DFT results

| Compound | Space group | Case | observed | Method | Remark | Result |
|---|---|---|---|---|---|---|
| CuMo6S8 Chevrel phase | - | - | - | r²SCAN | - | density ρ 5.52 g cm⁻³; energy above the convex hull of competing phases 41 meV per atom; cohesive energy per atom 4.83 eV atom⁻¹; DOS at the Fermi level 0.56 per eV per atom |
| Ta3Re2Ir | P-3m1, No. 164 | - | - | PBE, from the elastic constants | - | polycrystalline longitudinal sound velocity 4.58 km/s; polycrystalline shear wave velocity vs 2.17 km/s; Debye temperature (TD) derived from the elastic tensor 284 K |
| Hf3Te4S2 | P3m1, No. 156 | - | - | r2SCAN+rVV10 | - | density ρ 7.34 g cm⁻³; energy above the convex hull of competing phases 23 meV per atom; cohesive energy per atom 5.26 eV atom⁻¹; DOS at the Fermi level 0.11 per eV per atom |
| Ca(OH)2·H2O | Pmm2, No. 25 | - | - | r2SCAN+D3 | - | density ρ 2.29 g cm⁻³; energy above the convex hull of competing phases 149 meV per atom |
| K3ZnPH2 | R3m, No. 160 | - | - | r²SCAN | - | volume per atom 23.5 Å³/atom |
| cobalt silicofluoride | R-3, No. 148 | - | - | r2SCAN+U | - | volume per atom 11.1 Å³/atom |
| Ac2MoH6 | Fm-3m, No. 225 | - | - | r²SCAN | - | density ρ 7.61 g cm⁻³; energy above the convex hull of competing phases 89 meV per atom; cohesive energy per atom 3.48 eV atom⁻¹ |
| KF3 | R-3m, No. 166 | - | - | HSE06 | - | calculated bandgap energy 4.64 eV |
| Ta2TcB2 | P4/mbm | - | - | r²SCAN | - | enthalpy of formation -0.80 eV atom⁻¹ |
| TiIrP | F-43m, No. 216 | - | - | r²SCAN | - | net spin moment 0.00 Bohr magnetons per atom |
| Mg2Mn2CrO8 | C2/m, No. 12 | - | - | r2SCAN+U | - | density ρ 3.96 g cm⁻³; energy above the convex hull of competing phases 78 meV per atom |
| LiAg3F6 | R-3 | - | - | r²SCAN | - | volume per atom 12.6 Å³/atom |
| KNaSn2Bi2 | P63mc | no spin | - | r²SCAN | - | enthalpy of formation -0.29 eV atom⁻¹ |
| gamma-uranyl dihydroxide | - | spin-unpolarized | UO2(OH)2 (β, Pbca): density 5.73 g/cm³ | r2SCAN+rVV10 | - | density ρ 5.75 g cm⁻³; cohesive energy per atom 5.46 eV atom⁻¹ |
| Na2AuBO4 | P4_2/m, No. 84 | - | - | r²SCAN | - | enthalpy of formation -1.56 eV atom⁻¹ |
| Os4Be2Si3 | I4mm, No. 107 | - | - | r²SCAN | - | net spin moment 0.00 Bohr magnetons per atom |
| Mg4MnO5 | C2/m, No. 12 | - | - | r2SCAN+U | - | maximum on-site magnetic moment 4.21 Bohr magnetons; magnetization 0.00 T; energy of the lowest non-ferromagnetic order relative to the ferromagnetic state -25 meV per magnetic atom |
| KIn4 | I4/mmm, No. 139 | - | - | r2SCAN+rVV10 | - | enthalpy of formation -0.24 eV atom⁻¹ |
| LaMgPtIn3 | Cmcm, No. 63 | - | - | r²SCAN | - | net spin moment 0.00 Bohr magnetons per atom |
| LaBeSi | I4_1md, No. 109 | - | - | r²SCAN | - | bulk modulus K 83 GPa |
| MnRuO4 | P2_1/c, No. 14 | - | - | r2SCAN+U | - | energy above the convex hull of competing phases -5 meV per atom |
| Mg5SiAs2 | I-4m2, No. 119 | - | - | r2SCAN+rVV10 | - | density ρ 2.73 g cm⁻³; energy above the convex hull of competing phases 43 meV per atom; cohesive energy per atom 3.02 eV atom⁻¹ |
| Ge2HF7 | R3m | - | - | rev-vdW-DF2 | - | volume per atom 16.4 Å³/atom |
| Li4Fe5(PO4)6 | P-1, No. 2 | - | - | r2SCAN+U | the magnetic order is undecided | maximum on-site magnetic moment 4.04 Bohr magnetons; magnetization 0.10 T; energy of the lowest non-ferromagnetic order relative to the ferromagnetic state -13 meV per magnetic atom |
| Sn2BrF3 | P-3m1 | - | - | HSE06 | - | enthalpy of formation -1.92 eV atom⁻¹ |
| GdPt2Cd5 | Amm2, No. 38 | - | - | r²SCAN | the magnetic order is undecided | net spin moment 0.00 Bohr magnetons per atom |
| LiLuO2 | R-3m, No. 166 | - | - | r²SCAN | - | volume per atom 11.6 Å³/atom |
| Cs2Pd3Pb4 | R-3m, No. 166 | - | - | r²SCAN | - | density ρ 7.50 g cm⁻³; energy above the convex hull of competing phases 184 meV per atom; cohesive energy per atom 2.93 eV atom⁻¹; DOS at the Fermi level 0.87 per eV per atom |
| K3BaIrO5 | P1, No. 1 | - | - | r²SCAN | - | density ρ 5.02 g cm⁻³; cohesive energy per atom 4.16 eV atom⁻¹ |
| Ba2HgO | Cmme, No. 67 | - | - | PBE | - | volume per atom 37.0 Å³/atom |
| ZrVCl6 | P-31c, No. 163 | - | - | r2SCAN+U+rVV10 | the magnetic order is undecided | maximum on-site magnetic moment 2.45 Bohr magnetons; magnetization 0.00 T; energy of the lowest non-ferromagnetic order relative to the ferromagnetic state 0.0 meV per magnetic atom |
| Hf2NCl2 | P-3m1 | - | - | r2SCAN+rVV10 | - | density ρ 8.49 g cm⁻³; energy above the convex hull of competing phases 68 meV per atom; cohesive energy per atom 6.04 eV atom⁻¹; DOS at the Fermi level 0.20 per eV per atom |